First-principles data

Pd$_3$Bi$_2$S$_2$ (palladium bismuth sulfide) [I2$_1$3], neutral bismuth interstitial (Bi$_{i}$), 28-atom supercell, referenced to the pure elements by DFT (r2SCAN) → defect formation energy 2.94 eV
MgSnO2 [Aem2], neutral Cu interstitial, 32-atom cell, from the pure elements by DFT (r2SCAN) (remark: doubtful: it includes the strain energy of another functional's geometry) → defect formation energy 1.97 eV
Ti-Nb-W-Ru compound TiNbWRu [Pmmm], neutral tungsten vacancy (V$_{W}$), 32-atom supercell, referenced to the pure elements by DFT (PBEsol) → defect formation energy 1.99 eV
Y5Rh2Pt [Fmmm], neutral Y-on-Rh antisite, 32-atom cell, from the pure elements by PET-MAD-S 1.6 (machine-learned potential) (remark: doubtful: it relaxed to a cell whose proportions differ from the given one's by over 8%) → defect formation energy 4.00 eV
Zr$_2$PbC (zirconium lead carbide) [P6$_3$/mmc], neutral carbon vacancy (V$_{C}$), 32-atom supercell, referenced to the pure elements by DFT (LDA) (remark: doubtful: it includes the strain energy of another functional's geometry) → defect formation energy 3.24 eV
CaCu$_7$O$_{12}$ (calcium copper oxide) [Im$\bar{3}$], neutral oxygen vacancy (V$_{O}$), 40-atom supercell, referenced to the pure elements by MACE-MPA-0 (machine-learned potential) → defect formation energy 0.70 eV
EuGe2-type barium silicide, neutral interstitial carbon (C$_{i}$), silicon-rich, 27 atoms/cell by DFT (r2SCAN) → defect formation energy 2.27 eV
Ge$_3$SiC [C2/m], neutral carbon on the silicon site (C$_{Si}$), 30-atom supercell, referenced to the pure elements by DFT (PBEsol) → defect formation energy 0.87 eV
V-Pd-Ni compound VPdNi$_4$ [F$\bar{4}$3m], neutral vanadium vacancy (Vac$_{V}$), 24-atom supercell, referenced to the pure elements by r2SCAN+SOC (remark: doubtful: it includes the strain energy of another functional's geometry) → defect formation energy 3.57 eV
TiSn$_3$S$_4$Te$_4$ [C2/m], neutral tellurium interstitial (Te$_{i}$), 36-atom supercell, referenced to the pure elements by PET-OMAD-S (machine-learned potential) → defect formation energy 1.03 eV
Sr-Zn-Ga compound Sr$_2$Zn$_3$Ga$_5$ [P$\bar{4}$m2], neutral strontium vacancy (V$_{Sr}$), 30-atom supercell, referenced to the pure elements by DFT (r2SCAN) → defect formation energy 3.32 eV
PbSnSe$_2$ (lead tin selenide), neutral selenium on the lead site (Se$_{Pb}$) in a sheet, 36-atom supercell, referenced to the pure elements by r2SCAN+rVV10 → defect formation energy 1.59 eV
Hf2RuAl3 [R-3m], neutral Hf vacancy, 24-atom cell, from the pure elements by DFT (LDA) (remark: doubtful: it includes the strain energy of another functional's geometry) → defect formation energy 3.09 eV
Y5InAl2 [Fmmm], neutral Al-on-Y antisite (4-fold site), 32-atom cell, from the pure elements by DFT (LDA) (remark: doubtful: it includes the strain energy of another functional's geometry) → defect formation energy 0.16 eV
MnGeCl$_4$ [C2/m], neutral germanium on the manganese site (Ge$_{Mn}$), 36-atom supercell, referenced to the pure elements by rVV10 → defect formation energy 0.67 eV
HfZrPtTe$_6$ (hafnium zirconium platinum telluride) [P3m1], neutral zirconium vacancy (V$_{Zr}$), 36-atom supercell, referenced to the pure elements by rVV10 → defect formation energy 3.89 eV
In$_4$Ga$_2$AlP$_7$ (indium gallium aluminum phosphide) [R3m], neutral phosphorus vacancy (V$_{P}$) (site 3 of 7), 42-atom supercell, referenced to the pure elements by MACE-MPA-0 (machine-learned potential) → defect formation energy 1.89 eV
ordered ZnS$_{0.5}$Te$_{0.5}$ [Cm], neutral interstitial hydrogen (H$_{i}$), 36-atom supercell, referenced to the pure elements by DFT (PBEsol) → defect formation energy 1.50 eV
Zr-Pd-Cu-In compound Zr$_2$PdCu$_3$In$_2$ [P$\bar{4}$m2], neutral zirconium on the indium site (Zr$_{In}$), 32-atom supercell, referenced to the pure elements by PET-OMat-S (machine-learned potential) → defect formation energy 0.94 eV
Cd$_3$Zn$_2$S$_2$Te$_3$ [Cm], neutral sulfur vacancy (V$_{S}$) (next to 3 Cd and 1 Zn), 30-atom supercell, referenced to the pure elements by DFT (r2SCAN) → defect formation energy 3.31 eV
Hf-Pd-Ag compound Hf$_2$PdAg$_3$ [P4mm], neutral silver on the hafnium site (Ag$_{Hf}$) (next to 9 Ag and 1 Pd), 24-atom supercell, referenced to the pure elements by r2SCAN+SOC → defect formation energy 0.55 eV
CrScNa2Se4 [P2/m], V_Na^0 defect (site 1 of 2), 32-atom cell, from the pure elements by r2SCAN+rVV10 (remark: doubtful: it includes the strain energy of another functional's geometry) → defect formation energy 2.77 eV
K5AuI4 [I4/mmm], neutral K vacancy (next to 6 I), 30-atom cell, from the pure elements by DFT (r2SCAN) → defect formation energy 4.58 eV
Ti$_4$TaGe$_3$ (titanium tantalum germanide) [I4/mcm], neutral tantalum vacancy (V$_{Ta}$), 32-atom supercell, referenced to the pure elements by BEEF-vdW (remark: doubtful: it includes the strain energy of another functional's geometry) → defect formation energy 1.71 eV